Within transition-state theory on HSE06-D3(BJ)//r2SCAN+rVV10, the reaction N-H* + HfI4 → N-HfI3* + HI at a full inhibitor layer of acetylacetone (enol) (bound by Hacac + NH2* → C5H7O2* + NH3; 3.4 per nm²), less one molecule per cell, on amorphous Si3N4 with 4.3 NH2 and 4.3 NH per nm² (1.16 nm² cell, gas at 10 Pa) (remark: not checked against measurements; from a constrained structure, not a true saddle; its edge-sharing tetrahedra may be unusually reactive; one patch of a glass that a learned potential made; the slab has a lower form; with estimated vibrations) is found to have a log10(r_net / s⁻¹) per site at 150 °C, competing reactions neglected of -20.6, a log10(r_net / s⁻¹) per site at 250 °C, competing reactions neglected of -14.5 and a log10(r_net / s⁻¹) per site at 350 °C, competing reactions neglected of -10.7. Within r2SCAN+rVV10, the reaction [C5HF6O2]* + RuO4 → [C5HF6O2]O2RuO2* at a full inhibitor layer of hexafluoroacetylacetone (enol) (bound by Hhfac → C5HO2F6* + ½ H2; 2.5 per nm²) on clean (0001) surface of ruthenium (1.57 nm² supercell) (remark: not checked against measurements) is found to have a transition-state level, with the zero of energy at the separated reactants of 0.45 eV, a barrier height measured from the adsorbed state of 0.84 eV and a reaction energy from the separated reactants to the adsorbed products of -0.59 eV. Within DD-r2SCAN, S_O in alpha-aluminium oxide (spin magnetic moments of 0 and 1 μB in charge states +2 and +1, respectively) (remark: one charge is never the lowest (negative U); a lower electronic state was found; such values missed their lab check) is found to have an Eem^vert (e⁻ capture, initial q = +2) of 3.68 eV, a vertical excitation energy from the defect level to the CBM, initial charge state +1 of 10.09 eV, a vertical emission energy for radiative capture of a hole by the defect in charge state +1 of 0.06 eV and a vertical hole photoionization energy of the defect in charge state +2 of 6.47 eV. Within ωB97M-V//ωB97X-D3(BJ), the gas-phase F-loss channel [S2F2]⁺ → [SSF]⁺ + F (parent molecule: disulfur difluoride) (remark: not checked against measurements) is found to have a D(0 K) of 2.17 eV.